the aqueous oxidation of the Si-H bond of Si-H on the dimer of a nine-atom cage cut from Si(100) and capped with H (a cluster model of silicon) by ClO⁻, 3 further explicit waters, etchant at 1 mol/L, multistep oxidation / ωB97M-V/SMD//B3LYP-D4 (remark: this method missed its lab check) / Gibbs free energy of the reactant complex relative to the separated reactants at 25 °C 29.4 kJ mol⁻¹ / free energy of the Si–O bond-forming transition state TS1 relative to the isolated reactants at 25 °C 45.1 kJ mol⁻¹ / G_rel of the intermediate (adduct, 25 °C, separated reactants as reference) 44.7 kJ mol⁻¹ / Gibbs energy of TS II relative to the separated reactants, H–O bond formation, Si–H bond cleavage and O–Cl bond cleavage, 25 °C 89.5 kJ mol⁻¹ / relative free energy of the product complex (PC) at 25 °C, with the sum of the isolated reactants set to zero -361.5 kJ mol⁻¹
the aqueous cleavage of the Si-Si bond of SiH(OSiH3)2-SiH3 (a cluster model of silicon's native oxide) by water (helped by H3PO4), 3 further explicit waters, etchant at 1 mol/L, associative path / LC-ωPBE-D3(BJ)/SMD//B3LYP-D4 (remark: this method missed its lab check) / Gibbs free energy of the reactant complex relative to the separated reactants at 25 °C 31.4 kJ mol⁻¹ / Gibbs free energy of the first transition state (Si-O bond formation and H transfer) relative to the separated reactants at 25 °C 87.7 kJ mol⁻¹ / G_rel of the intermediate (adduct, 25 °C, separated reactants as reference) 72.7 kJ mol⁻¹ / G_rel of TS2 (Si–Si scission + 2 H transfers, 25 °C, zero at isolated reactants) 119.3 kJ mol⁻¹ / relative free energy of the product complex (PC) at 25 °C, with the sum of the isolated reactants set to zero -83.2 kJ mol⁻¹
aqueous cleavage of the Si-Si bond of SiF-Si at a corner of a ten-atom cage cut from silicon and capped with H, as on a (111) face (a cluster model of silicon) by acid hydrolysis with H3O⁺, plus 3 explicit H2O, etchant conc. 1 M, proceeding associatively / PBE0-D3(BJ)/SMD//B3LYP-D4 (remark: this method missed its lab check; a structure keeps a stray imaginary mode; probably too high, as the hydronium must stay beside the bond) / Gibbs free energy of the reactant complex relative to the separated reactants at 25 °C 32.9 kJ mol⁻¹
aqueous-phase Si–N bond breaking by HF in silicon nitride modeled by the SiF₃-NHSi(NH₂)₃ cluster, plus 3 explicit H2O, etchant conc. 1 M, proceeding associatively / PBE0-D3(BJ)/SMD//B3LYP-D4 (remark: this method missed its lab check) / Gibbs free energy of the reactant complex relative to the separated reactants at 25 °C -1.4 kJ mol⁻¹ / free energy of the Si–F bond-forming transition state TS1 relative to the isolated reactants at 25 °C 12.1 kJ mol⁻¹ / ΔG of the first intermediate (adduct) vs. separated reactants at 25 °C -50.6 kJ mol⁻¹ / relative free energy of TS2 at 25 °C (Si-O bond formation, separated reactants taken as zero) -15.6 kJ mol⁻¹ / G(INT2, adduct) − G(separated reactants) at 25 °C -22.6 kJ mol⁻¹ / relative free energy of TS3 (2 H transfers, 25 °C, isolated reactants = 0) -6.0 kJ mol⁻¹
aqueous Si(OH)F₂-OSiH₃ + F⁻ reaction (Si–O cleavage, SiO₂ cluster model), plus 4 explicit H2O, etchant conc. 1 M, proceeding associatively / PBE0-D3(BJ)/SMD//B3LYP-D4 (remark: this method missed its lab check) / Gibbs free energy of the reactant complex relative to the separated reactants at 25 °C 6.9 kJ mol⁻¹ / ΔG of the first intermediate (adduct) vs. separated reactants at 25 °C -14.5 kJ mol⁻¹ / relative free energy of TS2 at 25 °C (Si-O bond formation, separated reactants taken as zero) 18.5 kJ mol⁻¹ / G(INT2, adduct) − G(separated reactants) at 25 °C 19.1 kJ mol⁻¹ / relative free energy of TS3 (2 H transfers, 25 °C, isolated reactants = 0) 44.7 kJ mol⁻¹ / ΔG(INT3, adduct) vs. separated reactants at 25 °C 46.8 kJ mol⁻¹
H₂PO₄⁻-induced splitting of the B–O bond in the borosilicate glass model B(OH)F-OSi(OH)₃ under aqueous conditions, plus 3 explicit H2O, etchant conc. 1 M, proceeding associatively / ωB97M-V/SMD//B3LYP-D4 (remark: this method missed its lab check) / Gibbs free energy of the reactant complex relative to the separated reactants at 25 °C 2.0 kJ mol⁻¹ / G_rel of the intermediate (adduct, 25 °C, separated reactants as reference) -23.8 kJ mol⁻¹ / Gibbs free energy ΔG at 25 °C of the second transition state, in which the B–O bond breaks and H is transferred, referenced to infinitely separated reactants 16.8 kJ mol⁻¹ / relative free energy of the product complex (PC) at 25 °C, with the sum of the isolated reactants set to zero -9.0 kJ mol⁻¹
reaction of the OH⁻ anion with Si(OSiH₃)F₂–OSiH₃ (model compound for SiO₂) that cleaves the Si–O linkage in water, plus 4 explicit H2O, etchant conc. 1 M, proceeding associatively / ωB97M-V/SMD//B3LYP-D4 (remark: this method missed its lab check) / Gibbs free energy of the reactant complex relative to the separated reactants at 25 °C 29.1 kJ mol⁻¹ / Gibbs free energy of the first transition state (Si-O bond formation and H transfer) relative to the separated reactants at 25 °C 33.0 kJ mol⁻¹ / G_rel of the intermediate (adduct, 25 °C, separated reactants as reference) -54.4 kJ mol⁻¹ / relative free energy of TS2 at 25 °C (Si-O cleavage, separated reactants taken as zero) 13.1 kJ mol⁻¹ / relative free energy of the product complex (PC) at 25 °C, with the sum of the isolated reactants set to zero -45.7 kJ mol⁻¹
aqueous HF-assisted peracetic acid oxidation of the Si-Si bond of Si(SiH₃)₃-SiH₃, a cluster model for silicon, 3 more explicit waters, c(etchant) = 1 mol/L, etchant preassembled, oxidation in multiple steps / r2SCAN-D4/SMD//B3LYP-D4 (remark: this method missed its lab check) / Gibbs free energy of the reactant complex relative to the separated reactants at 25 °C 27.2 kJ mol⁻¹ / Gibbs free energy of the first transition state (Si-O bond formation and H transfer) relative to the separated reactants at 25 °C 97.3 kJ mol⁻¹ / G_rel (intermediate, scissile bond intact, 25 °C, zero at separated reactants) 90.0 kJ mol⁻¹ / Gibbs free energy change from the separate reactants to transition state 2 (Si–O bond formation, Si–Si and O–O bond rupture, H transfer) at 25 °C 82.2 kJ mol⁻¹ / relative free energy of the product complex (PC) at 25 °C, with the sum of the isolated reactants set to zero -427.3 kJ mol⁻¹
Si–C scission (cluster: Si(OH)₃-CH₃, model for: low-k SiCOH, etchant: aq. F⁻), no further explicit waters, etchant at 1 mol/L, associative path / DLPNO-CCSD(T)/CBS//B3LYP-D4 plus ωB97M-V/SMD solvation (remark: this method missed its lab check; with so few waters the separated reactants lie too high, so the etchant seems too reactive) / Gibbs free energy of the reactant complex relative to the separated reactants at 25 °C -34.9 kJ mol⁻¹ / free energy of the Si–F bond-forming transition state TS1 relative to the isolated reactants at 25 °C -7.5 kJ mol⁻¹ / G_rel of the intermediate (adduct, 25 °C, separated reactants as reference) -29.8 kJ mol⁻¹ / ΔG of TS2 vs. separated reactants (Si–C cleavage + H transfer, 25 °C) 75.0 kJ mol⁻¹ / relative free energy of the product complex (PC) at 25 °C, with the sum of the isolated reactants set to zero -126.3 kJ mol⁻¹
H₃PO₄-mediated Sn–O bond scission in the SnO model cluster Sn(OH)-OSnOH in water, 1 M etchant, 3 more waters treated explicitly, bond from the metal to the incoming group forms first / ωB97M-V/SMD//B3LYP-D4 (remark: this method missed its lab check; includes the metal's uptake of water; the metal may hold too few waters; forms with a further bridge, which can be much lower, were left out) / Gibbs free energy of the reactant complex relative to the separated reactants at 25 °C -99.6 kJ mol⁻¹ / free energy of the Sn–O bond-forming transition state TS1 relative to the isolated reactants at 25 °C -90.2 kJ mol⁻¹ / ΔG of the intermediate vs. separated reactants (bond intact, new ligand other than H2O on the metal, 25 °C) -123.2 kJ mol⁻¹ / relative free energy of the product complex (PC) at 25 °C, with the sum of the isolated reactants set to zero -102.2 kJ mol⁻¹
H₃PO₄-mediated Zr–O bond scission in the ZrO₂ model cluster Zr(OH)₃-OZr(OH)₃ in water, no extra explicit H2O, [etchant] = 1 M, pathway where the new group coordinates to the metal first / LC-ωPBE-D3(BJ)/SMD//B3LYP-D4 (remark: this method missed its lab check; includes the metal's uptake of water; the metal may hold too few waters; forms with a further bridge, which can be much lower, were left out) / Gibbs free energy of the reactant complex relative to the separated reactants at 25 °C -25.4 kJ mol⁻¹ / Gibbs free energy of the first intermediate (bond intact, new non-water ligand on the metal) relative to the separated reactants at 25 °C -34.0 kJ mol⁻¹ / second-intermediate free energy referenced to the free reactants (bond not yet broken, entering group other than water bonded to the metal, 25 °C) -76.5 kJ mol⁻¹ / free energy of the H-transfer transition state TS3 relative to the isolated reactants at 25 °C -52.8 kJ mol⁻¹ / Gibbs free energy at 25 °C of the 3rd intermediate (bond uncleaved, newly coordinated non-aqua ligand on the metal) minus that of the isolated reactants -53.1 kJ mol⁻¹ / TS4 Gibbs free energy w.r.t. reactants at infinite separation (Zr–O bond making, 25 °C) -49.1 kJ mol⁻¹
cleavage of the Ge–Ge bond in GeH₂(GeH₃)-GeH₃ (Ge cluster model) by HF in aqueous solution, 4 more waters included explicitly, 1 mol dm⁻³ etchant, proceeds directly with no adduct / r2SCAN-D4/SMD//B3LYP-D4 (remark: this method missed its lab check) / Gibbs free energy of the reactant complex relative to the separated reactants at 25 °C 27.3 kJ mol⁻¹ / relative free energy of the product complex (PC) at 25 °C, with the sum of the isolated reactants set to zero 43.6 kJ mol⁻¹